First-principles data

DFT (r2SCAN) gives Sr3AuIn in C2/m a states at Fermi level of 0.54 per eV per atom and an unenhanced Sommerfeld coefficient of 6.40 mJ/(mol K²).